First-principles data

Crystal; System; Method; Remark; Reaction energy (from the separated reactants to the adsorbed products) [eV]
bare W(110); "reaction Mo(NMe2)4 → Mo(NMe2)3* + NMe2* (Mo(NMe2)4 = tetrakis(dimethylamido)molybdenum) at a full inhibitor layer of acetylacetone (enol) (bound by Hacac → C5H7O2* + ½ H2; 2.7 per nm²), less one molecule per cell,, 1.48 nm² cell"; r2SCAN+rVV10; not checked against measurements; -0.39
amorphous SiO₂ surface bearing 4.1 OH groups per nm²; "reaction O-H* + Ru(tmm)(CO)3 → O-Ru(CO)3(tmm·H)* (Ru(tmm)(CO)3 = tricarbonyl(trimethylenemethane)ruthenium) at a full inhibitor layer of butyltrihydroxysilane (bound by Si(nBu)(OH)3 + H* → SiC4H11O2* + H2O; 2.8 per nm²), 1.45 nm² cell"; optB88-vdW//r2SCAN+rVV10; "not checked against measurements; one patch of a glass that a learned potential made; the slab has a lower form"; -0.44